DFT results

According to rev-vdW-DF2 with spin-orbit coupling, HfSSe (Se-Hf-S from the top) on HfS₂ in the AbC BcA stacking (sites lettered from the bottom, anions in capitals, strained to a common lattice) (remark: not checked against measurements) has a Γ-point valence band edge referenced to the upper vacuum level of -5.685 eV, a fraction of the VBM probability density in layer 1 from the bottom of 0.00 %, a fraction of the VBM probability density in layer 2 from the bottom of 100 %, an E_CBM at M w.r.t. the vacuum above the top surface of -5.399 eV, a proportion of the conduction-band-edge state localised in layer 1 from the bottom of 65 % and a proportion of the conduction-band-edge state localised in layer 2 from the bottom of 35 %. According to LC-ωPBE-D3(BJ)/SMD//B3LYP-D4, the aqueous cleavage of the Sn-O bond of Sn(OH)3-OSn(OH)3 (a cluster model of SnO2) by HF2⁻ with NH4⁺ (3 further explicit waters, etchant at 1 mol/L, its parts already together, a path on which the metal first binds the new group) (remark: this method missed its lab check; includes the metal's uptake of water; the metal may hold too few waters; forms with a further bridge, which can be much lower, were left out) has a ΔG_RC relative to isolated reactants (T = 25 °C) of -87.4 kJ/mol, a relative Gibbs energy of TS1 (Sn-F bond forming and H transfer, 25 °C, separated reactants taken as zero) of -69.9 kJ/mol, a ΔG of the first intermediate (bond unbroken, new non-aqua ligand on the metal) vs. separated reactants at 25 °C of -123.1 kJ/mol, a Gibbs energy of the Sn–F bond-forming transition state (TS2) at 25 °C measured from the reactants at infinite separation of -84.2 kJ/mol, a free energy of intermediate 2, with the bond unbroken and a new non-aqua ligand on the metal centre, relative to the isolated reactants at 25 °C of -144.6 kJ/mol and a TS3 free energy vs. free reactants (Sn-O bond rupture, 25 °C) of -91.6 kJ/mol. At the PBEsol on rescaled r²SCAN geometries level, one additional N atom incorporated in an amorphous Ti₃₅Si₂₂N₄₃ matrix (in one cell, at the most stable site, with nearby atoms Si 1.73, Ti 2.03, Ti 2.06, Ti 2.28, Ti 2.31 Å away, without zero-point energy) (remark: not checked against measurements; a learned potential made the glass) shows an E_sol (most stable site, per atom, vs. N₂ gas) of -2.35 eV. At the HISS level, Hf-site La in zircon-type hafnium orthosilicate (net spin 1 μB at charge 0 and 0 μB at charge -1) shows a total mass-weighted distortion ΔQ (0/-1) of 3.86 amu^½ Å and a maximum atomic displacement between charge states 0 and -1 of 0.41 Å. At the r²SCAN+rVV10 level, a parallel bilayer of GaSe-type AlS on HfS2 sliding from AbC AbbA to AbC BccB stacking (sites lettered from the bottom, anions in capitals, strained to a common lattice) (remark: not checked against measurements) shows an a-axis lattice constant of 3.590 Å, a HfS₂ layer strain (biaxial) of -1.02 %, a biaxial strain of the GaSe-type AlS layer of 0.93 %, a change in the electrostatic potential rise from the vacuum below to the vacuum above of -46.3 mV, a switchable 2D polarization (half the absolute change in out-of-plane dipole moment per unit area) of 0.205 pC/m and an interlayer binding energy (in AbC AbbA stacking) of 16.06 meV/Å². According to HSE06 ΔSCF on r²SCAN geometries, a Zn atom (neighbours O at 1.95, 1.95, 1.98 and 2.17 Å; nearest metal Zn at 2.86 Å; 2.96 Å from the defect) at interstitial H (charge +1; as a hydroxyl; nearest metals Zn at 2.4 Å, Zn at 2.5 Å, Zn at 2.5 Å, Zn at 2.6 Å and In at 2.7 Å) in amorphous oxide of In and Zn in the atomic ratio 1:5 (remark: not checked against measurements; a learned potential made the glass; without the cell's charged background, about 0.2 eV higher per unit of positive charge) has a Zn 2p core-level binding energy shift relative to the Zn average in the defect-free film of -0.08 eV. According to rev-vdW-DF2, Nb_6 on clean β-Si₃N₄(0001) (lowest form found, unreacted with the surface) (remark: the same calculation in r2SCAN+rVV10 missed its lab check; an atom lies within the surface; rests on an intact structure that is metastable against reacting with the surface; the surface is metastable, as it has a lower form) has an energy per atom to break the cluster up completely into isolated adatoms on the surface of -0.49 eV and a ΔE for detaching one adatom to infinite separation on the surface of -1.25 eV. At the r2SCAN level, Lu on Hf's site next to S on O's site in monoclinic HfO2 (space group P21/c) (charge +3, on the O site with 3 Hf at 2.04 to 2.14 Å, atom: Lu with 6 O at 2.08 to 2.33 Å and 1 S at 2.79 Å, part of the defect) shows a net Bader charge on Lu in the ground state of 2.18 e.